We ran r²SCAN+D3(BJ) on a two-dimensional crystal of ZrSeHI (space group R3m, no. 160) (number of layers: 1) and found that its cleavage energy is 0.4 J m-2.